At the PET-MAD-S 1.6+D3(BJ) (machine-learned potential) level, Ga6P4SbAs (space group #6) shows a ΔEf of -0.42 eV per atom. At the GGA-PBE level, NbGe2 (niobium digermanide) (space group #70) (cell parameters taken from NbSi2) shows a mean nearest-neighbour (NN) spacing of 2.569 Å and an average distance from the Ge site to its 14 nearest neighbors of 2.872 Å.